Calculated properties

With DFT-HSE06, we obtain for TiMoN [P4/nmm, #129] a C33 of 516.7 GPa, a C44 of 125.0 GPa, a ν (Hill average) of 0.269, a polycrystalline P-wave velocity of 7.955 km s⁻¹, a polycrystalline transverse sound velocity of 4.475 km s⁻¹ and a Debye temperature from elastic wave velocities of 655.2 K.